When the etch step (*N)2(*NH)Si(NH2) + HF(g) → (*N)2(*NH)SiF + NH3(g) (HF replacing NH2, with a neighbouring group of the surface as the proton's relay) on a-Si3N4 with 4.3 NH2/nm² and 4.3 NH/nm² (at the Si atom initially coordinated to four N atoms at 1.71, 1.71, 1.81 and 1.85 Å, breaking the 1.71 Å bond, 1.16 nm² supercell) is calculated with rev-vdW-DF2//r²SCAN+rVV10 (remark: r2SCAN+rVV10 missed its lab check on barriers; its edge-sharing tetrahedra may be unusually reactive; one patch of a glass that a learned potential made; one site of one small amorphous model; other bonds change too; the surface is metastable, as it has a lower form), the energy barrier for the back reaction from the adsorbed product complex is 1.50 eV.